clean (10-10) surface of InN, neutral Ga atom on In's site, 1.61 nm² cell / r²SCAN+rVV10 / Bader charge of the Ga atom (in the top atomic layer) 1.51 e / Bader charge of the Ga atom (in the second atomic layer) 1.67 e / Bader charge of the Ga atom (in the third atomic layer) 1.63 e / Bader charge of the Ga atom (in the fourth atomic layer) 1.65 e / Bader charge of the Ga atom (in the sixth atomic layer) 1.65 e
HCOOH* → HCOO* + H* on Mo(110) already carrying 8.9 × 10¹⁴ Cl adatoms/cm², 1.12 nm² cell / optB88-vdW//rev-vdW-DF2 (remark: the same calculation in rev-vdW-DF2 missed its lab check on clean surfaces' barriers; the layer rearranges into a higher form than its reference, and a lower one may exist; it binds differently on the clean surface) / energy of the transition state less that on the clean surface, both relative to the gas 1.31 eV
gaseous ZnEt2(OH2), name: aquadiethylzinc / ωB97M-V without VV10//ωB97X-D3(BJ) (remark: not checked against measurements) / mean static electronic polarizability 12.9 Å³
a free-standing (001) film of 2 cation layers cut from polar orthorhombic (Pca21) HfO2, polar axis c, 1×2 cell, with 1 × (O²⁻ added on the positive face and O²⁻ taken off on the negative face) per 52 Å² cell, faces named by its polarization as cut / r²SCAN on r²SCAN+rVV10 geometries (remark: not checked against measurements; the film left that phase as it relaxed, and what it became depends on the search; rough, as the bare film leaves this phase) / energy change from the bare film (per pair of charges put on the faces, negative if favorable) -0.065 eV
amorphous Al2O3 with 7.2 OH/nm², bis(cyclopentadienyl)dihydridomolybdenum adsorbed on a full inhibitor layer of acetylacetone (enol) (bound by Hacac + OH* → C5H7O2* + H2O; 3.6 per nm²), less one molecule per cell,, 1.11 nm² cell / r²SCAN+rVV10 (remark: not checked against measurements; one patch of a glass that a learned potential made; the slab has a lower form) / molecular adsorption energy (negative if bound) -0.66 eV
4H-SiC in P63mc, no. 186, C_{Si}-v_{Si} pair, 4H polytype, charge -2, spin 1, on the hexagonal site of Si and the quasi-cubic site of Si, about C1 symmetry, nucleus: Si with 4 C at 1.83 to 1.93 Å, 3.53 Å from the atom with the most spin / PBEsol on HSE06 geometries / net spin on the atom (in its Voronoi cell) 0.012 electrons
wurtzite Al0.67Sc0.33N with Mg on 2.08% of the cation sites and Ti on 2.08% of the cation sites, stress-free, one quasi-random Al30Sc16TiMgN48 cell / r²SCAN+rVV10 / effective coordination number of Ti 4.0 / mean bond length of Ti 1.948 Å / effective coordination number of N 3.8 / mean bond length of N 1.949 Å
oxidation of the Si–H bond in SiH3-H by HO2⁻ in water, 3 further explicit waters, etchant at 1 mol/L, multistep oxidation / ωB97M-V/C-PCM//B3LYP-D4 (remark: this method missed its lab check) / Gibbs energy of the reactant complex relative to the separated reactants (25 °C) 20.7 kJ/mol / Gibbs energy of the first transition state relative to the separated reactants (Si-O forms, 25 °C) 31.5 kJ/mol / Gibbs energy of the intermediate relative to the separated reactants (adduct, 25 °C) 12.4 kJ/mol / Gibbs energy of the second transition state relative to the separated reactants (H-O forms, Si-H breaks, O-O breaks and H transfer, 25 °C) 75.7 kJ/mol / Gibbs energy of the product complex relative to the separated reactants (25 °C) -423.5 kJ/mol